Relaxed structures from a DFT study of interstitial C at the threading screw (c-type) dislocation in AlN (P63mc)

They can include metastable forms and reference structures, such as a clean host or a free molecule. Learned potentials proposed many of the starting structures, and made any amorphous part.

The defect in the dipole's cell (Al336CN336, charge +1, net moment 1 μB), relaxed in r2SCAN:
673
Lattice="17.0646 -18.8737 2.4891 20.2065 18.8737 -2.4891 0 0 9.9566" pbc="T T T"
N 26.642 11.691 -1.446
N 17.38 11.67 -1.333
N 23.547 11.709 -1.259
N 15.857 14.322 -1.336
N 20.456 11.701 -1.22
N 18.912 14.41 -1.127
N 22.007 14.412 -1.078
Al 14.234 9.872 -0.997
Al 26.666 9.889 -0.907
Al 15.798 7.216 -0.807
Al 25.09 7.226 -0.771
Al 17.351 9.881 -0.76
Al 15.808 12.533 -0.822
N 20.453 17.116 -0.843
Al 20.446 9.899 -0.661
Al 23.55 9.908 -0.709
Al 25.119 12.586 -0.702
Al 18.892 7.194 -0.637
Al 21.989 7.212 -0.622
Al 18.901 12.59 -0.638
Al 22.006 12.595 -0.596
Al 17.348 15.28 -0.551
Al 17.34 4.504 -0.535
Al 23.54 4.541 -0.505
Al 20.438 4.508 -0.442
Al 20.457 15.286 -0.425
Al 18.899 1.814 -0.196
Al 22.003 1.823 -0.171
Al 25.08 1.922 -0.219
N 4.919 4.511 -0.121
Al 1.809 0.889 0.047
C 27.934 1.229 -0.043
Al 17.317 -0.878 0.125
Al 20.432 -0.874 0.142
Al 4.903 0.886 0.065
Al 32.806 0.889 0.097
Al 35.972 0.883 0.066
N 32.811 4.484 0.109
N 7.983 4.617 0.097
Al 14.126 -0.923 0.21
Al 23.534 -0.857 0.238
Al 7.942 0.928 0.239
N 9.338 2.076 0.17
N 28.095 -2.102 0.412
N 9.597 7.206 0.424
Al 15.771 -3.578 0.506
Al 6.456 3.596 0.472
N 29.682 4.432 0.602
N 11.16 4.502 0.599
N 11.152 9.886 0.587
Al 25.035 -3.665 0.67
Al 26.563 -1.323 0.732
Al 11.063 1.495 0.675
N 29.795 -4.532 0.756
Al 12.67 -3.531 0.82
Al 31.298 3.493 0.761
Al 7.977 6.345 0.82
N 12.707 7.2 0.782
N 28.178 7.176 0.818
Al 9.448 3.769 0.885
N 14.258 9.886 0.904
Al 26.601 -6.357 0.977
N 7.981 -4.482 1.033
Al 29.752 -1.466 1.003
N 12.875 1.958 1.047
N 26.63 9.876 0.993
Al 28.125 -3.812 1.13
N 31.505 -1.963 1.084
N 14.279 4.55 1.115
N 26.583 4.473 1.081
N 15.813 7.205 1.094
N 25.065 7.195 1.126
N 17.359 9.894 1.139
N 15.813 12.582 1.075
Al 11.132 -6.285 1.157
N 9.569 -1.734 1.203
Al 11.116 6.297 1.186
Al 29.767 6.252 1.197
N 20.443 9.901 1.24
N 23.534 9.904 1.19
N 25.091 12.6 1.2
Al 9.571 -8.988 1.279
Al 29.752 -6.337 1.33
N 4.903 -4.468 1.319
N 18.893 7.183 1.263
N 21.98 7.193 1.28
Al 12.672 8.987 1.348
N 18.904 12.61 1.262
N 21.996 12.609 1.304
N 17.357 15.316 1.344
N 27.956 1.536 1.363
N 17.341 4.471 1.364
N 23.521 4.483 1.399
Al 28.219 8.971 1.419
Al 8.017 -6.297 1.524
Al 9.568 -3.616 1.491
N 6.434 -1.77 1.505
Al 28.15 3.572 1.473
N 20.431 4.477 1.459
Al 14.235 11.668 1.501
N 20.454 15.311 1.473
Al 31.356 -3.703 1.639
N 3.353 -1.763 1.636
N 34.409 -1.737 1.561
N 15.768 1.745 1.601
Al 12.701 3.674 1.572
Al 14.233 6.337 1.594
Al 26.648 6.298 1.586
Al 15.79 8.997 1.637
Al 26.653 11.652 1.635
N 18.877 1.769 1.704
N 21.971 1.771 1.732
N 25.014 1.76 1.667
Al 25.1 8.992 1.691
Al 17.349 11.68 1.748
Al 15.798 14.362 1.735
Al 17.331 6.294 1.829
Al 18.893 8.989 1.803
Al 21.996 9 1.825
Al 23.554 11.692 1.819
Al 6.472 -3.606 1.891
N 1.801 0.931 1.947
Al 15.768 3.603 1.934
Al 20.436 6.3 1.924
Al 23.541 6.31 1.859
Al 20.448 11.693 1.857
Al 18.895 14.387 1.949
Al 3.361 -3.594 2.046
N 17.311 -0.93 2.02
N 20.437 -0.919 2.043
N 4.905 0.935 1.97
N 35.949 0.939 1.959
N 32.719 1.009 2.036
Al 25.08 3.628 1.995
Al 22.006 14.385 1.999
N 14.101 -0.977 2.131
N 23.56 -0.924 2.147
N 7.947 0.942 2.103
Al 18.874 3.604 2.102
Al 21.978 3.613 2.123
Al 7.89 -0.887 2.206
Al 32.821 -0.9 2.172
Al 10.68 -0.726 2.192
Al 14.133 0.943 2.204
Al 20.451 17.075 2.233
N 18.873 -14.37 2.298
N 18.878 -3.606 2.298
Al 1.804 -0.902 2.336
Al 4.898 -0.907 2.309
Al 35.965 -0.899 2.317
Al 29.26 0.526 2.322
N 15.747 -14.369 2.359
N 15.757 -3.617 2.402
N 21.993 -3.604 2.357
Al 26.402 0.836 2.432
Al 17.311 0.911 2.365
Al 20.416 0.918 2.422
N 10.973 0.991 2.432
N 6.474 3.624 2.377
N 17.318 -11.684 2.485
N 20.43 -11.675 2.479
N 18.877 -8.984 2.523
N 17.322 -6.296 2.503
N 20.434 -6.288 2.477
N 26.627 -1.021 2.48
Al 23.482 0.928 2.467
N 14.197 -11.682 2.642
N 23.526 -11.643 2.617
N 15.767 -9.001 2.614
N 21.983 -8.974 2.579
N 23.544 -6.299 2.607
N 25.091 -3.625 2.572
Al 3.358 1.787 2.643
N 14.21 -6.34 2.683
N 12.642 -3.683 2.726
Al 15.744 -1.768 2.746
Al 18.87 -1.778 2.708
Al 34.397 1.793 2.68
N 9.552 3.695 2.743
N 31.283 3.677 2.679
N 8.023 6.328 2.72
Al 17.32 -15.288 2.823
Al 20.424 -15.292 2.829
N 25.1 -8.992 2.778
Al 21.976 -1.777 2.768
Al 6.438 1.786 2.759
Al 14.212 -15.29 2.949
N 11.068 -11.692 2.936
N 12.64 -8.996 2.853
N 26.647 -6.323 2.877
N 29.724 -1.168 2.882
Al 18.877 -12.594 3.01
Al 17.328 -4.478 2.988
Al 20.424 -4.475 2.966
N 28.183 -3.7 3.011
Al 25.029 -1.82 3.034
Al 9.494 1.848 3.038
Al 4.91 4.487 2.955
Al 15.774 -12.592 3.088
Al 21.97 -12.587 3.078
Al 17.333 -9.897 3.13
Al 20.425 -9.888 3.116
Al 18.879 -7.183 3.088
Al 21.968 -7.182 3.145
N 11.084 -6.304 3.058
Al 23.509 -4.497 3.107
N 11.155 6.277 3.087
N 29.725 6.303 3.095
N 9.53 -8.995 3.178
Al 15.79 -7.206 3.189
N 29.779 -6.307 3.228
Al 14.244 -4.54 3.176
Al 7.977 4.52 3.229
Al 32.889 4.539 3.151
N 12.704 8.972 3.248
Al 12.662 -12.594 3.306
Al 14.227 -9.893 3.291
Al 23.511 -9.874 3.251
Al 25.064 -7.207 3.347
Al 12.731 -1.962 3.318
Al 31.355 1.967 3.27
N 28.188 8.991 3.321
N 7.957 -6.33 3.424
Al 26.587 -4.544 3.431
N 9.427 -3.724 3.361
N 28.033 3.705 3.357
N 14.261 11.671 3.4
Al 26.629 -9.886 3.512
Al 12.677 -7.205 3.456
N 31.33 -3.592 3.53
Al 28.191 -1.907 3.475
N 12.669 3.518 3.469
N 14.246 6.27 3.489
N 26.595 6.343 3.484
Al 9.563 7.188 3.495
N 15.806 8.975 3.535
N 26.634 11.675 3.536
Al 11.118 -9.905 3.578
Al 29.719 4.515 3.628
N 25.074 9.007 3.59
N 17.369 11.676 3.645
N 15.842 14.364 3.623
Al 28.183 -7.205 3.651
Al 11.102 -4.515 3.65
Al 11.072 4.492 3.697
N 17.345 6.268 3.727
N 18.903 8.977 3.702
N 21.991 8.994 3.725
Al 11.119 9.879 3.667
N 23.546 11.708 3.719
Al 9.566 -7.213 3.806
Al 29.74 -4.54 3.844
N 6.431 -3.574 3.8
N 10.97 -1.378 3.793
N 29.585 1.424 3.785
N 15.785 3.561 3.825
N 20.438 6.277 3.823
N 23.522 6.29 3.757
N 20.455 11.697 3.757
N 3.342 -3.567 3.945
N 25.043 3.584 3.884
Al 12.66 7.184 3.872
Al 28.21 7.207 3.895
N 18.914 14.4 3.851
N 22.011 14.411 3.9
N 18.882 3.574 4
N 21.972 3.578 4.02
Al 14.226 9.874 3.983
Al 7.969 -4.595 4.147
N 7.912 -0.868 4.053
N 32.818 -0.833 4.076
N 14.125 0.864 4.119
Al 26.66 9.882 4.075
Al 15.797 12.559 4.143
N 20.47 17.109 4.133
Al 9.292 -2.058 4.192
Al 31.195 -1.8 4.207
N 1.799 -0.873 4.235
N 4.887 -0.873 4.208
N 35.962 -0.867 4.211
Al 14.194 4.482 4.167
Al 26.586 4.614 4.18
Al 15.773 7.187 4.171
Al 25.082 7.234 4.208
Al 17.34 9.879 4.216
N 17.312 0.877 4.257
N 20.429 0.886 4.321
N 26.525 0.894 4.257
Al 12.451 1.76 4.275
Al 27.92 2.092 4.271
Al 18.88 7.191 4.339
Al 20.443 9.895 4.317
Al 23.547 9.908 4.269
Al 18.899 12.584 4.34
Al 25.118 12.588 4.277
Al 4.904 -4.499 4.397
N 23.516 0.892 4.364
Al 17.308 4.494 4.44
Al 21.984 7.208 4.357
Al 22.006 12.594 4.382
Al 17.354 15.268 4.429
N 3.393 1.815 4.543
Al 20.423 4.507 4.536
Al 23.522 4.526 4.476
Al 6.436 -1.807 4.641
N 15.815 -1.822 4.642
N 18.907 -1.805 4.607
Al 34.377 -1.796 4.61
Al 15.705 1.801 4.62
N 34.484 1.848 4.567
Al 20.461 15.281 4.552
N 17.315 -15.251 4.722
N 20.429 -15.256 4.729
Al 3.352 -1.803 4.721
N 22.027 -1.799 4.67
N 6.529 1.811 4.661
N 14.196 -15.237 4.842
Al 18.857 1.813 4.776
Al 21.963 1.829 4.828
Al 25.048 1.859 4.794
N 18.881 -12.572 4.91
N 17.341 -4.502 4.887
N 20.455 -4.489 4.867
N 25.165 -1.79 4.913
N 9.714 1.856 4.896
N 4.947 4.503 4.858
N 15.765 -12.566 4.987
N 21.989 -12.566 4.979
N 17.334 -9.89 5.03
N 20.44 -9.878 5.017
N 18.892 -7.188 4.989
N 22.001 -7.18 5.045
N 23.573 -4.488 5.006
Al 1.835 0.891 5.024
Al 36.019 0.897 5.026
N 32.929 4.645 5.046
Al 17.318 -17.081 5.122
N 15.794 -7.223 5.087
N 14.273 -4.612 5.072
Al 17.351 -0.88 5.094
Al 20.445 -0.874 5.12
Al 4.944 0.883 5.055
N 31.604 2.11 5.108
N 8.064 4.516 5.12
N 12.65 -12.533 5.194
N 14.213 -9.873 5.188
N 23.544 -9.87 5.15
N 25.11 -7.195 5.244
N 12.917 -2.074 5.153
Al 14.308 -0.926 5.235
Al 23.545 -0.854 5.235
Al 8.138 0.922 5.167
Al 33.003 0.934 5.151
N 26.674 -4.503 5.317
Al 15.775 -14.386 5.44
Al 18.878 -14.39 5.376
N 26.664 -9.888 5.41
N 12.652 -7.204 5.358
Al 18.891 -3.573 5.378
Al 21.99 -3.569 5.439
N 28.354 -1.758 5.386
N 9.611 7.196 5.392
N 11.09 -9.886 5.478
N 28.223 -7.202 5.549
Al 15.794 -3.594 5.468
Al 26.701 -0.815 5.482
Al 6.483 3.579 5.467
N 29.727 4.542 5.518
Al 17.335 -11.692 5.564
Al 20.428 -11.686 5.557
Al 18.885 -8.983 5.6
Al 17.342 -6.284 5.577
Al 20.435 -6.273 5.557
N 11.092 -4.501 5.551
Al 11.184 -1.502 5.648
Al 29.887 1.557 5.613
N 11.182 4.499 5.59
N 11.153 9.885 5.566
Al 14.233 -11.672 5.712
Al 23.514 -11.671 5.705
Al 15.796 -9.001 5.693
Al 21.976 -8.976 5.661
N 9.538 -7.199 5.707
Al 23.534 -6.279 5.688
N 29.789 -4.516 5.734
Al 25.092 -3.572 5.671
Al 14.269 -6.349 5.774
Al 9.584 3.523 5.808
Al 31.442 3.838 5.79
Al 8.019 6.29 5.79
N 12.703 7.189 5.768
N 28.176 7.217 5.799
Al 12.677 -8.995 5.929
Al 25.079 -8.99 5.857
Al 12.8 -3.773 5.855
N 14.256 9.879 5.88
Al 11.116 -11.682 6.011
Al 26.634 -6.3 5.955
Al 28.2 -3.578 6.04
N 9.376 -1.959 6.005
N 14.267 4.482 6.05
N 26.637 9.909 5.975
N 15.829 12.555 6.042
Al 11.129 -6.303 6.122
N 7.967 -4.548 6.051
N 28.12 2.016 6.08
N 26.562 4.59 6.053
N 15.806 7.186 6.066
N 25.057 7.235 6.103
N 17.36 9.88 6.114
N 31.35 -1.812 6.158
N 12.686 1.731 6.214
Al 11.113 6.278 6.176
Al 29.778 6.323 6.186
N 18.894 7.181 6.239
N 20.444 9.902 6.217
N 23.532 9.919 6.168
N 18.908 12.603 6.241
N 25.101 12.615 6.176
Al 9.571 -8.992 6.254
Al 29.738 -6.309 6.315
N 4.902 -4.465 6.297
N 17.342 4.475 6.342
N 21.979 7.2 6.256
Al 12.673 8.979 6.326
N 22 12.614 6.282
N 17.369 15.303 6.335
N 20.439 4.478 6.436
N 23.522 4.497 6.371
Al 28.223 9.005 6.405
Al 8.011 -6.339 6.526
Al 9.544 -3.681 6.521
N 34.439 -1.776 6.51
N 6.481 -1.743 6.537
N 15.821 1.774 6.524
Al 12.681 3.612 6.503
Al 28.178 3.783 6.532
Al 14.227 6.294 6.547
Al 14.238 11.663 6.469
N 20.464 15.31 6.451
Al 31.323 -3.649 6.556
N 3.371 -1.761 6.621
Al 26.637 6.365 6.597
Al 15.787 8.984 6.609
Al 26.675 11.694 6.615
N 18.902 1.773 6.677
N 22.016 1.781 6.726
N 25.158 1.8 6.687
Al 25.1 9.023 6.675
Al 17.358 11.662 6.724
Al 15.829 14.308 6.718
Al 29.886 -0.964 6.789
Al 17.332 6.295 6.806
Al 23.542 6.325 6.833
Al 18.896 8.985 6.78
Al 21.998 9.006 6.803
Al 20.454 11.692 6.835
Al 23.562 11.704 6.798
Al 6.477 -3.601 6.87
N 1.842 0.93 6.924
N 4.955 0.935 6.95
N 36.036 0.936 6.929
Al 15.775 3.608 6.912
Al 20.439 6.301 6.901
Al 18.909 14.381 6.929
N 17.352 -17.05 7.018
Al 3.366 -3.593 7.028
N 17.355 -0.927 6.999
N 20.463 -0.916 7.021
N 33.069 0.921 7
Al 25.104 3.674 6.96
Al 22.017 14.389 6.977
N 14.305 -0.943 7.101
N 23.583 -0.898 7.123
Al 32.926 -0.902 7.149
N 8.16 0.98 7.087
Al 18.884 3.607 7.077
Al 21.993 3.622 7.107
Al 8.112 -0.944 7.151
Al 11.582 0.704 7.192
N 30.162 0.799 7.217
Al 14.367 0.883 7.215
Al 20.47 17.076 7.211
N 15.782 -14.353 7.34
N 18.893 -14.368 7.276
N 18.895 -3.603 7.278
N 22.008 -3.592 7.337
Al 1.821 -0.903 7.314
Al 4.936 -0.906 7.292
Al 35.988 -0.903 7.283
Al 17.355 0.914 7.339
Al 26.875 1.203 7.327
N 15.781 -3.619 7.375
N 11.27 -1.012 7.419
N 26.762 -0.78 7.423
Al 20.452 0.922 7.397
Al 23.59 0.954 7.423
N 6.498 3.62 7.362
N 17.334 -11.675 7.463
N 20.445 -11.676 7.458
N 18.888 -8.983 7.501
N 17.335 -6.295 7.478
N 20.445 -6.286 7.456
N 23.552 -11.672 7.601
N 14.232 -11.63 7.612
N 15.782 -8.984 7.593
N 21.996 -8.978 7.559
N 23.558 -6.282 7.586
N 25.127 -3.566 7.56
Al 3.391 1.786 7.619
N 31.343 3.704 7.643
N 14.228 -6.323 7.675
N 12.698 -3.699 7.715
Al 18.9 -1.775 7.689
Al 22.007 -1.762 7.748
Al 6.514 1.769 7.695
Al 34.533 1.793 7.7
Al 31.592 1.864 7.724
N 9.613 3.679 7.713
N 8.038 6.337 7.681
Al 17.342 -15.285 7.803
Al 20.444 -15.292 7.807
N 12.648 -8.976 7.83
N 25.107 -8.992 7.755
N 26.657 -6.315 7.848
Al 15.816 -1.784 7.767
Al 14.242 -15.261 7.915
N 11.089 -11.653 7.916
Al 20.439 -4.472 7.943
N 28.213 -3.642 7.928
Al 25.14 -1.704 7.9
Al 4.923 4.479 7.937
Al 18.888 -12.592 7.989
N 11.089 -6.277 8.023
Al 17.343 -4.481 7.962
Al 12.76 -1.856 8.028
Al 15.789 -12.576 8.061
Al 21.984 -12.595 8.06
Al 17.342 -9.89 8.109
Al 20.434 -9.888 8.094
Al 18.889 -7.182 8.066
Al 21.981 -7.179 8.12
Al 23.537 -4.466 8.069
N 11.161 6.298 8.077
N 29.756 6.308 8.086
Al 23.525 -9.889 8.227
N 9.535 -8.966 8.156
Al 15.803 -7.195 8.175
N 29.772 -6.302 8.215
Al 14.274 -4.523 8.204
Al 8.007 4.534 8.158
Al 32.911 4.529 8.173
N 12.709 8.982 8.225
Al 12.716 -12.506 8.295
Al 14.244 -9.862 8.272
Al 25.072 -7.203 8.317
Al 9.527 1.955 8.294
N 28.131 3.769 8.331
N 28.191 8.99 8.303
Al 12.683 -7.188 8.429
N 7.996 -6.267 8.421
Al 26.618 -4.525 8.356
N 31.392 -3.685 8.447
N 9.578 -3.524 8.418
N 12.824 3.72 8.372
N 14.287 6.325 8.448
N 14.273 11.661 8.37
Al 26.632 -9.896 8.487
Al 28.11 -1.904 8.514
N 26.597 6.337 8.487
Al 9.565 7.19 8.478
N 15.82 8.989 8.51
Al 11.124 -9.872 8.559
Al 28.183 -7.205 8.63
Al 11.173 -4.498 8.65
Al 29.746 4.492 8.64
N 25.077 9.011 8.571
Al 11.119 9.871 8.645
N 29.833 -1.202 8.724
Al 11.147 4.507 8.657
N 17.358 6.276 8.708
N 23.521 6.3 8.731
N 18.91 8.978 8.681
N 21.992 8.997 8.703
Al 9.582 -7.186 8.799
Al 29.757 -4.521 8.799
N 6.461 -3.557 8.761
N 11.288 1.364 8.785
N 15.818 3.574 8.821
N 25.052 3.619 8.85
N 20.445 6.278 8.801
Al 12.677 7.198 8.838
N 3.359 -3.565 8.926
Al 28.221 7.191 8.874
N 32.926 -0.866 9.022
N 18.904 3.574 8.976
N 21.99 3.583 9.005
Al 8.049 -4.483 9.107
N 8.122 -0.863 9.065
Al 29.757 0.715 9.074
N 14.351 0.864 9.061
Al 26.68 4.542 9.134
Al 31.491 -1.985 9.195
Al 9.788 -1.762 9.216
N 1.818 -0.873 9.213
N 4.939 -0.871 9.185
N 35.987 -0.87 9.184
N 17.373 0.879 9.238
Al 12.964 2.049 9.193
Al 14.277 4.589 9.168
N 20.462 0.884 9.295
N 23.587 0.892 9.317
N 26.806 1.27 9.256
Al 4.932 -4.485 9.373
N 3.359 1.816 9.517
Al 6.54 -1.798 9.558
N 18.884 -1.802 9.59
Al 34.43 -1.8 9.613
N 6.446 1.828 9.59
N 31.228 1.769 9.636
N 34.39 1.81 9.602
N 17.334 -15.252 9.705
N 20.445 -15.257 9.707
Al 3.384 -1.8 9.691
N 15.742 -1.807 9.669
N 22.012 -1.795 9.65
Al 15.816 1.808 9.662
N 14.223 -15.245 9.823
N 20.437 -4.488 9.844
N 25.093 -1.844 9.815
N 18.884 -12.569 9.889
N 17.317 -4.493 9.865
N 12.562 -1.858 9.884
N 15.772 -12.559 9.962
N 21.993 -12.572 9.959
N 17.328 -9.88 10.009
N 20.435 -9.88 9.995
N 18.88 -7.184 9.968
N 21.984 -7.19 10.019
N 23.53 -4.519 9.969
Al 17.364 -17.083 10.105
N 23.538 -9.878 10.124
N 15.77 -7.193 10.072
N 14.197 -4.514 10.094
N 12.671 -12.538 10.196
N 14.212 -9.866 10.171
N 25.086 -7.222 10.217
N 12.64 -7.191 10.327
N 26.62 -4.59 10.264
Al 15.79 -14.378 10.413
Al 18.89 -14.388 10.354
N 26.662 -9.889 10.389
Al 18.874 -3.572 10.355
Al 21.97 -3.572 10.412
Al 17.337 -11.686 10.542
Al 20.43 -11.688 10.535
N 11.094 -9.876 10.457
N 28.217 -7.21 10.532
Al 20.425 -6.274 10.533
N 11.072 -4.5 10.543
Al 18.881 -8.981 10.579
Al 21.97 -8.983 10.635
Al 17.33 -6.275 10.56
Al 14.245 -11.667 10.701
Al 23.518 -11.677 10.674
Al 15.788 -8.983 10.674
N 9.541 -7.19 10.695
Al 14.229 -6.294 10.748
Al 23.513 -6.303 10.662
Al 25.068 -9.007 10.834
Al 12.677 -8.982 10.909
Al 11.128 -11.674 10.994
N 17.313 -17.058 12.006
